Computed values

We ran r2SCAN with HSE06 band edges on O vacancy in ZnInGaO4 (R3m) (site 3a at 0 0 0.36, in the growth that favours it most) (remark: further charges may be stable) and found that its formation energy with Fermi level in mid gap is -0.91 eV. We ran r2SCAN+rVV10 on PdTe2 (No. 164) and found that its exfoliation energy is 39.0 meV/Å², its exfoliation energy is 185 meV/atom and its layer ionisation energy is 4.73 eV. When YSc3O6 (No. 206) is calculated with r²SCAN, the energy above hull is 33 meV/atom, the cohesive energy is 7.15 eV/atom and the density is 4.21 g/cm³. When Ti6AlSi(10-11) surface (No. 187) (terminated by 2 Ti over 2 Ti and TiSi and, on the other side, terminated by TiAl over TiSi) is calculated with r²SCAN, the mean surface energy is 2.25 J/m² and the mean tensile surface stress averaged over directions is 2.6 N/m. We ran r2SCAN+rVV10 on K3Os(SO2)(CN)4·H2O(0 0 1) surface (No. 2) (terminated by H (out of NH) over H, O, 2 K, 2 N, O, 2 C, N (out of NH) and S) and found that its calculated gap at face is 2.64 eV. We ran HSE06 on substitutional nitrogen on the oxygen site paired with substitutional nitrogen on the oxygen site (NO–NO) in hafnon (HfSiO4) (remark: shallow levels aren't counted) and found that its lowest stable charge is -2 e. We ran r²SCAN on YZr4N4(1 0 0) surface (No. 87) (terminated by Y over ZrN) and found that its work function is 2.6 eV. When CdC12N2H10Br2(1 0 0) surface (No. 2) (terminated by Br over H, from the bulk band edges) is calculated with HSE06, the electron affinity is 4.3 eV. We ran r2SCAN+rVV10 with HSE06 band edges on substitutional selenium on the tellurium site (SeTe) in LaGaTe2 (No. 11) (Wyckoff site 2e at 0.7, 0.25, 0.42, growth conditions giving the lowest defect formation energy) and found that its formation energy with Fermi level in mid gap is 0.31 eV. We ran HSE06 on BiAlS3 (No. 40) and found that its calculated layer band gap is 2.92 eV. When an interstitial nickel atom paired with substitutional aluminum (Ni_i–Al_Si) in diamond cubic Si is calculated with HSE06 (remark: shallow levels aren't counted), the highest stable charge is 0 e and the lowest stable charge is -1 e. When CsCl-type LaZn(1 0 0) surface (No. 221) (terminated by Zn over La) is calculated with r²SCAN, the work function is 4.1 eV.